Within rev-vdW-DF2, atomic O adsorbed on Ru(0001) precovered with 2.9 CH2CHCH2 per nm² (1.02 nm² cell) (remark: this method missed its lab check on clean surfaces) is found to have a reaction energy of formation from gaseous H₂O and gaseous H₂ of -0.64 eV and an adsorption energy relative to that on the clean surface (positive = destabilized) of -0.01 eV.

One impact of a neutral 25 eV Ar atom on Br-terminated Si(100)-(2×1) (one Br per dimer atom) (normal incidence, aimed at a point 0.1 Å from the middle of the widest gap between the top atoms, trajectory passing 1.90 Å from a Si atom 1.2 Å below the top and 0.15 Å from a Si atom 2.5 Å below the top, slab at 0 K, depth measured down from the host's highest atom, negative above it) was studied in r²SCAN molecular dynamics (remark: one trajectory, not a mean), where its distance between the projectile and the closest atom at time 568 fs equals 2.82 angstrom.

the reaction CN* → C* + N* on Sc/Si-terminated ScSi(010) (axes c < a < b) was studied in optB88-vdW//rev-vdW-DF2 (remark: the same calculation in rev-vdW-DF2 missed its lab check), where its intrinsic activation energy of the surface step, from the adsorbed reactant equals 1.97 eV.

Within PBEsol, W-doped Σ7 (321)[1̄11] symmetric tilt grain boundary in fcc Cu (solute coverage of one atom per 0.96 nm²) (remark: only its sign in r2SCAN was checked against measurements) is found to have a Rice-Wang change in cleavage work per impurity atom (negative when embrittling), impurity left in place on cleavage of 1.05 eV.

Within B3LYP-D4/C-PCM, the third transition state in the aqueous cleavage of the Si-N bond of Si(NH2)3-NH2 (a cluster model of silicon nitride) by H2F3⁻ (3 further explicit waters, etchant at 1 mol/L, associative path; at this point: Si-N breaks) is found to have an imaginary frequency magnitude of 82 cm⁻¹.

Rh growth on Rh(211) by thermal ALD with alternating Rh(cod)(acac) and N₂H₄ exposures (doses: 10 Pa for 2 s then 100 Pa for 10 s, with 5 s purges, acac: acetylacetonate, cod: 1,5-cyclooctadiene) was studied in a mean-field microkinetic model on rev-vdW-DF2 (worse than guessing on published processes) (remark: this model missed its lab check; every site acts as a step edge in the model; the precursor already loosens a ligand as it lands; the model has no sink for the precursor's carbon, so any that stays limits growth; no growth of Rh, with solid C favoured; that may be false, as this functional puts deposition too far uphill), where its net growth per cycle (GPC) of Rh at 100 °C equals 0.00 atoms/nm² and its net growth per cycle (GPC) of Rh at 200 °C equals 0.00 atoms/nm².

The reaction Si-OH + HBr → Si-Br + H2O of one molecule with one Si-OH bond in amorphous SiO₂ with one OH group per six Si atoms (Si₃₆O₇₅H₆ model) (attack at Si with 4 O nearest neighbors, breaking a typical 1.61 Å bond to O, which has 1 H and 1 Si as neighbors and a bond angle of 121°) was studied in r²SCAN on r²SCAN+rVV10 geometries (remark: the same calculation in r2SCAN+rVV10 missed its lab check on reaction energies; the glass is a bond-switching model; includes a lasting rearrangement of the glass), where its reaction energy ΔE (from the isolated molecule and bare glass, byproduct released as gas, negative if favorable) equals 0.82 eV.

Within harmonic transition-state theory on optB88-vdW//rev-vdW-DF2, the reaction Co(acac)2* → Co(CH3C(O)CHC(CH2)O)(acac)* + H* on Co/Si-terminated CoSi(100) precovered with 10.2 H per nm² (1.56 nm² cell, acac: acetylacetonate) (remark: the same calculation in rev-vdW-DF2 missed its lab check on clean surfaces' barriers; may be too fast, as any rise to the separated fragments isn't counted) is found to have a log₁₀ of the forward rate constant kf (s⁻¹) at 200 °C of -2.5, a log₁₀ of the forward rate constant kf (s⁻¹) at 300 °C of 0.0, a log₁₀ of the forward rate constant kf (s⁻¹) at 400 °C of 1.8 and a log10(sr) at 300 °C, with sr the reactive sticking coefficient without blocking by the layer of -5.3.

a single Ni adatom on bare rutile TiO2(110) (prior to any reaction with the substrate) was studied in rev-vdW-DF2 (remark: the same calculation in r2SCAN+rVV10 missed its lab check; the program warned about an electronic state; depends on the slab's thickness), where its adatom binding energy Eb, free-atom reference (positive = bound) equals 2.75 eV.

the WF₆/WSi₂(112) adsorption system (tetragonal phase, Si-terminated, 14.5 Si/nm² preadsorbed) (surface cell area 1.24 nm²) was studied in rev-vdW-DF2 (remark: an adsorbed state may be short-lived; the search may have missed a lower arrangement of the layer), where its max. W-F bond length (adsorbate) equals 1.89 angstrom.

Within G0W0@ωB97X-D3(BJ)//ωB97X-D3(BJ), gaseous Ni(acac)2 (name: bis(acetylacetonato)nickel) (remark: not checked against measurements; a ground state's spin is unsure; spin-contaminated) is found to have an EB of occupied level 13 (numbered from the HOMO, degenerate levels grouped) of 13.0 eV, an EB of occupied level 14 (numbered from the HOMO, degenerate levels grouped) of 13.1 eV, an EB of occupied level 15 (numbered from the HOMO, degenerate levels grouped) of 13.4 eV, an EB of occupied level 16 (numbered from the HOMO, degenerate levels grouped) of 13.5 eV, an EB of occupied level 17 (numbered from the HOMO, degenerate levels grouped) of 13.6 eV and an EB of occupied level 18 (numbered from the HOMO, degenerate levels grouped) of 14.2 eV.

Within PBEsol on r²SCAN geometries, Ag on Au's site in AuAl2 [Fm-3m] (rich limits set by the pure elements or spontaneous vacancies, ignoring other compounds) (remark: not checked against measurements) is found to have a heat of solution of bulk silver at the Au-rich limit of 1.29 eV and a heat of solution of bulk silver at the Al-rich limit of -0.07 eV.

Within r2SCAN, the recoil ejection of TiF2 from the surface of initially clean TiN(100) in which N is replaced by 3 F, 1.4 per square nanometre (collective kick of the TiF₂ unit (shared ligands in) along the surface normal, outward, 4 Ti–N and 4 F–Ti bonds to the surface, Ti at −1.79 Å relative to the highest atom, 0.71 nm² cell, 0 K) is found to have a mean Bader charge on the bonded Ti neighbors before the kick of 1.80 e.

Within r²SCAN on r²SCAN+rVV10 geometries, a free-standing ZrO₂ slab (parent phase: polar orthorhombic Pca21, orientation: (001), cation layers: 6) (polar direction [001], H₂O taken up on top and bottom (1 each per 27 Å² cell), faces identified by the polarization of the freshly cut slab) (remark: the same calculation in r2SCAN+rVV10 missed its lab check; the film left that phase as it relaxed, and what it became depends on the search; rough, as the bare film leaves this phase) is found to have a binding energy per adsorbed H₂O relative to the pristine film (negative for favorable binding) of -1.632 eV.

Within ωB97M-V/C-PCM//B3LYP-D4, the reaction of HOCl with SiH₃(GeH₃) in water to give HCl and SiH₃(OGeH₃) (1 M in pure H2O, no dissociation, no explicit solvent waters) (remark: checked against only a few measurements) is found to have a free-energy change ΔG from reactants to products at 25 °C of -342.4 kJ/mol.

decomposition of adsorbed CH₂C to adsorbed CH₂ and adsorbed atomic carbon on Al/Ru-terminated RuAl(110) was studied in harmonic transition-state theory on rev-vdW-DF2 (remark: this method missed its lab check on barriers), where its log₁₀ of the forward rate constant kf (s⁻¹) at 200 °C equals -4.3, its log₁₀ of the forward rate constant kf (s⁻¹) at 300 °C equals -1.3, its log₁₀ of the forward rate constant kf (s⁻¹) at 400 °C equals 0.8 and its common logarithm of the rate constant of the back reaction in s⁻¹ per site, at 300 °C and unit coverages equals -0.6.

Within HSE06, the Ge–F complex (Ge_Al–F_O) in sapphire (Al₂O₃) (charge -1, spin 1/2, about C1 symmetry, nucleus: Ge with 2 O at 1.94 to 1.95 Å, part of the defect and with the most spin) (remark: this charge is never the stable one; the isotropic part lacks core polarization) is found to have an isotropic ⁷³Ge hyperfine constant of -5.23 MHz and a ⁷³Ge axial hyperfine parameter b (defined by A∥ = a + 2b) of -44.8 MHz.

the reaction Mo(CH2CHCH2)Cp(CO)2* → MoCp(CO)2* + CH2CHCH2* on Mo(321) precovered with 1.8 CH2CHCH2 per nm² (surface cell area 1.67 nm²) was studied in RPBE//rev-vdW-DF2 (remark: the barrier may be far too high, as the path may not begin at the reactant's lowest pose; the layer rearranges into a higher form than its reference, and a lower one may exist; the search may have missed a lower arrangement of the layer; the clean surface was searched harder than the layer; the saddle is mainly another motion than the bond's breaking; the clean surface's value is doubtful; it binds differently on the clean surface), where its difference in gas-referenced transition-state energy between the covered and clean surfaces (covered − clean) equals 1.04 eV.

Within PBEsol, the band of the torsion of OH bonded to Hf (the lower in wavenumber of 2 such; one mode per cell) at the reacting site before the step O-Hf(C5H5)(OH)2* + H2O → O-Hf(OH)3* + CpH (earlier: HfCp(NMe2)3 binds at O-H and loses NMe2 as HNMe2, then H2O replaces the grafted group's NMe2 with OH, releasing HNMe2 (twice)) on α-cristobalite SiO₂(101) surface with 4.9 single silanol groups per nm² (cell area 1.6 nm²) (remark: not checked against measurements; less sure, as it couples to atoms that were held) is found to have an integrated IR absorption intensity per cell, polarised along the surface normal of 31 km/mol.

Within HSE06, the O–H complex (Oᵢ–Hᵢ) in β-Ga₂O₃ [No. 12] (spin magnetic moments of 0 and 1 μB in charge states +1 and 0, respectively) (remark: a lower electronic state was found; one charge is never the lowest (negative U); such values missed their lab check) is found to have a Franck–Condon shift dFC in charge state +1, from the geometry of charge state 0 of 3.17 eV.

Within DD-PBE0, the V_O+H complex in a-InMgO with In:Mg = 5:1 (remark: a learned potential made the glass; not checked against measurements; only 6 of 12 sites gave a value; leaves out sites that trap nothing; some of its traps are shallow in r2SCAN, and may ionise in a larger cell) is found to have a spread (1σ) of the +1/-1 defect transition level over sites of 0.34 eV and a transition energy E(+1/-1), standard deviation over sites, after any downhill jump in each charge state of 0.39 eV.

A substitutional Br impurity at the O site (Br_O) in cubic La₂O₃ was studied in r²SCAN with HSE06 band edges (remark: a further charge may be stable; this method missed its lab check), where its maximum stable charge state, q_max equals 1 e and its lowest stable charge state q equals 0.00 e.

Within r²SCAN-D4/SMD//B3LYP-D4 with 12 explicit outer waters, the aqueous equilibrium [Pd(C2H4NO2)(H2O)2]⁺ ⇌ [Pd(C2H4NO2)(OH)(H2O)] + H⁺ (ligand, in any protonation state: glycinate) (remark: the same calculation in ωB97M-V/SMD missed its lab check; the method's mean absolute error on like measurements is 2.6 log units) is found to have a pK_a at 25 °C of 4.3.

Within r2SCAN, H_i defect in amorphous In-Hf-Zn oxide, cation ratio In:Hf:Zn = 3:1:2 (charge state -1, H forms a hydroxyl on an O with two Zn neighbours (2.05, 2.09 Å) and one Hf (2.29 Å), nearest other O 1.72 Å from H) (remark: a learned potential made the glass; this method's wavenumbers just missed their lab check) is found to have a ν_O-H (harmonic) of 3396 cm⁻¹, a bond length d(O-H) of 0.982 angstrom and a net charge on H by Bader partitioning of 0.59 e.

A Zn atom (bonded to 4 O; 3.36 Å from the defect) at an O vacancy (charge +2; the missing O was bonded to 2 In and 2 Zn; nearest metals Zn at 2.0 Å, In at 2.4 Å, Zn at 2.6 Å, In at 2.9 Å and Zn at 3.3 Å) in In-Zn-O in the amorphous phase (In:Zn at. ratio 1:5) was studied in r2SCAN (remark: not checked against measurements; a learned potential made the glass; without the cell's charged background, about 0.2 eV higher per unit of positive charge; with the core hole its sign may differ), where its initial-state Zn 1s binding energy relative to the average for zinc in the defect-free film equals 0.07 eV and its ΔEB(Zn 1s, initial state) with respect to the same site in the defect-free cell equals 0.10 eV.

Within HISS, nitrogen vacancy (V_N) in the vicinity of the Si₃N₄/Si(111) interface (3.2 Å into the a-Si₃N₄ layer from interface 1, bonded to 3 Si, EF at EV(Si), reference: N₂ molecules) (remark: one site in one model; not checked against measurements) is found to have an E_f (q = +1) of 4.74 eV, an E_f (q = 0) of 5.15 eV and an E_f (q = -1) of 6.31 eV.

Within r2SCAN, the vacancy–Y complex (V_O–Y_Zr) in zircon-type O₄SiZr (net charge -1 e) (remark: such values missed their lab check) is found to have an initial-state shift in O 1s core-electron binding energy (ΔCEBE) from its perfect-crystal value, for a single atom 2.2 Å from the defect center of -0.38 eV, an O 1s core-electron binding energy shift ΔCEBE referenced to defect-free bulk (initial-state model, mean of 2 atoms at a distance of 2.4 Å from the defect centre) of -0.52 eV, an O 1s core-electron binding energy shift ΔCEBE referenced to defect-free bulk (initial-state model, mean of 2 atoms at a distance of 2.5 Å from the defect centre) of -0.66 eV, an O 1s binding energy shift from the defect-free crystal in the initial-state approximation, for one atom 3.2 Å from the defect centre (lower value of 2 site types at this distance) of -0.66 eV, an initial-state O 1s core-level shift (CLS, binding-energy scale) from pristine bulk for one atom in the shell 3.2 Å from the defect center, higher in value of the shell's 2 site classes of -0.59 eV and an O 1s core-electron binding energy shift ΔCEBE referenced to defect-free bulk (initial-state model, mean of 2 atoms at a distance of 3.3 Å from the defect centre) of -0.15 eV.

Within HSE06, the P interstitial (Pᵢ) in B₄C [No. 8] (chemical potentials referenced to the elemental phases) (remark: a lower state may be missing; not checked against measurements) is found to have an E_form at the VBM (q = -3) of 15.52 eV.

The Sn–Fe complex (Sn_Ga–Fe_Ga) in wurtzite GaN (charge 0, spin 2, about Cs symmetry, nucleus: Sn with 4 N at 2.00 to 2.07 Å, part of the defect, 3.25 Å from the atom with the most spin) was studied in r²SCAN on HSE06 geometries, where its integrated spin magnetization in the atom's Voronoi volume equals -0.001 electrons.

A neutral Sb atom on N's site in H-covered AlN(0001)-2×2 with N adatoms (1.00 nm² supercell) was studied in r²SCAN+rVV10 (remark: includes a rearrangement of the surface; its k-points omit Γ, so the gap may be too wide), where its highest occupied level of the slab (with Sb in the fourth atomic layer, relative to vacuum) equals -4.75 eV, its lowest unoccupied level of the slab (with Sb in the fourth atomic layer, relative to vacuum) equals -2.04 eV, its highest occupied level of the slab (with Sb in the sixth atomic layer, relative to vacuum) equals -5.00 eV and its lowest unoccupied level of the slab (with Sb in the sixth atomic layer, relative to vacuum) equals -1.98 eV.

Within RPBE, a lone Fe adatom at a step of V(110) whose edge runs along a close-packed row (remark: the same calculation in r2SCAN+rVV10 missed its lab check on barriers; the adatom is metastable, as it's lower once it enters or rearranges the surface; the program warned about an electronic state; functionals disagree on its spin) is found to have an activation energy for adatom hopping on the upper terrace of 0.231 eV, an ES barrier for descent by hopping, E_saddle(step) − E_saddle(terrace) of 1.049 eV and a step-edge (Ehrlich–Schwoebel) barrier for interlayer exchange, descent saddle minus terrace saddle of 0.087 eV.

Within PBE0-D3(BJ)/SMD//B3LYP-D4, the wet-etch step in which HF in water breaks the Si-O bond of the SiO₂ cluster model SiF₃-OSiH₃ (cluster-continuum, 1 added explicit waters, etchant at 1 M, addition–elimination via an adduct) (remark: this method missed its lab check; the change with temperature is unreliable) is found to have a log10 of the Eyring rate constant per bond (s⁻¹) at 80 °C and 1 M etchant of 1.9.